Crystal; Symmetry; Case; Method; Remark; Result
InGaZnO4; R3m, #160; neutral vacancy on the Ga sublattice (V_Ga), 28-site supercell; DFT (LDA); -; "net spin moment of the cell 3 μB; largest spin moment on one atom 0.371 μB"
ordered Hf0.5Zr0.5O2; Cmmm, #65; neutral vacancy on the Zr sublattice (V_Zr), 24-site supercell; DFT (PBE); doubtful; net spin moment of the cell 3.997 μB
K2PtF6; P-3, #147; neutral interstitial H atom (H_i), 27-site supercell; DFT (PBEsol); -; "net spin moment of the cell 1 μB; largest spin moment on one atom 0.646 μB"
ordered Ga0.75Al0.25P; P-4m2, #115; Si substituting for P (Si_P) (next to 4 Ga), 1 out of 16; rSCAN; doubtful; "net spin moment of the cell 0.267 μB; largest spin moment on one atom 0.045 μB"
InGa4AlN6; P3m1, #156; C substituting for N (C_N) (site 5 of 6), 1 out of 24; vdW-DF; doubtful; "net spin moment of the cell 0.217 μB; largest spin moment on one atom 0.103 μB"
GaN; -; neutral interstitial Ga (Ga_i), 36-site supercell; DFT (PBE); -; "net spin moment of the cell 0.925 μB; largest spin moment on one atom 0.118 μB"
Ta3VO10; Pm, #6; N substituting for O (N_O) (site 10 of 10), x_N = 10%; RPBE; -; "net spin moment of the cell 1 μB; largest spin moment on one atom 0.322 μB"
LiCoMnO4; Imma, #74; Fe substituting for Mn (Fe_Mn), 1 out of 4; DFT (PBE); -; "net spin moment of the cell 11 μB; largest spin moment on one atom 2.475 μB"
ordered SnS1.25Se0.75; P3m1, #156; Ta substituting for Sn (Ta_Sn) (site 2 of 4), x_Ta = 8.33%; PBE0; doubtful; "net spin moment of the cell 0.500 μB; largest spin moment on one atom 0.199 μB"
ordered WS0.5Se1.5; P3m1, #156; Sb substituting for Se (Sb_Se) (site 2 of 3), 1 out of 12; DFT (PBE); doubtful; "net spin moment of the cell 0.272 μB; largest spin moment on one atom 0.056 μB"
phenacite-type Ge3N4; -; B substituting for Ge (B_Ge), 1 out of 12; DFT (PBE); doubtful; "net spin moment of the cell 0.304 μB; largest spin moment on one atom 0.178 μB"
ordered AlP0.5As0.5; Cm, #8; neutral vacancy on the As sublattice (V_As) (site 3 of 3), 48-site supercell; revTPSS; doubtful; "net spin moment of the cell 0.199 μB; largest spin moment on one atom 0.009 μB"
TiSi3O8; Immm, #71; F substituting for O (F_O) (site 2 of 3), 1 out of 24; mBJ; -; "net spin moment of the cell 1 μB; largest spin moment on one atom 0.413 μB"
TlBiS2; R-3m, #166; P substituting for S (P_S), +1.5% equibiaxial strain parallel to (0001), P doping level 12.5%; DFT (LDA); doubtful: it relaxed to a cell whose proportions differ from the given one's by over 8%; "net spin moment of the cell 0.000 μB; largest spin moment on one atom 0.000 μB"
calcite-type GaBO3; -; N substituting for O (N_O), x_N = 16.7%; DFT (r2SCAN); -; "net spin moment of the cell 1 μB; largest spin moment on one atom 0.610 μB"
ordered Ge1.5Si1.5N4; Pm, #6; neutral vacancy on the Si sublattice (V_Si) (site 2 of 3), 42-site supercell; DFT (PBE); doubtful; net spin moment of the cell 4 μB
TiSiO4; F-43m, #216; Sb substituting for Si (Sb_Si), 1 out of 4; DFT (r2SCAN); -; "net spin moment of the cell 1 μB; largest spin moment on one atom 0.218 μB"
ordered Sn0.5Si0.5O2; C2221, #20; P substituting for O (P_O) (site 1 of 2), 1 out of 16; WC; -; "net spin moment of the cell 1 μB; largest spin moment on one atom 0.761 μB"
ordered Cd0.4Zn0.6S0.8Se0.2; R3m, #160; neutral vacancy on the Zn sublattice (V_Zn) (next to 4 S), 40-site supercell; DFT (PBE); doubtful: the moment doesn't fit the electron count, so bands are partly filled on this k-mesh; "net spin moment of the cell 1.575 μB; largest spin moment on one atom 0.206 μB"
CuCrO2; C2/m, #12; Sc substituting for Cr (Sc_Cr), 1 out of 8; DFT (r2SCAN); -; "net spin moment of the cell 3 μB; largest spin moment on one atom 2.818 μB"
Zr2PtNiSn2; R3m, #160; neutral Ni-on-Sn antisite defect (Ni_Sn) (10-fold site), 24-site supercell; DFT (PBE); doubtful; "net spin moment of the cell 0.132 μB; largest spin moment on one atom 0.044 μB"
In4Ga2P3Sb3; P3m1, #156; Ti substituting for Ga (Ti_Ga) (next to 4 P), x_Ti = 16.7%; DFT (PBEsol); doubtful: the moment doesn't fit the electron count, so bands are partly filled on this k-mesh; "net spin moment of the cell 1.217 μB; largest spin moment on one atom 0.737 μB"
GeSi2; C2/m, #12; neutral vacancy on the Ge sublattice (V_Ge), 36-site supercell; DFT (PBE); doubtful; "net spin moment of the cell 0.333 μB; largest spin moment on one atom 0.065 μB"
ordered Hf0.75Zr0.25O2; Pmm2, #25; neutral vacancy on the Hf sublattice (V_Hf) (site 2 of 2), 24-site supercell; DFT (PBEsol); doubtful; net spin moment of the cell 4 μB